Calculated properties

compound & space group & functional & mean atomic volume [Å³ per atom] \\
\hline
Mg$_3$Hg$_2$Te$_5$ & I$\bar{4}$m2, No. 119 & DFT-PBEsol & 33.9 \\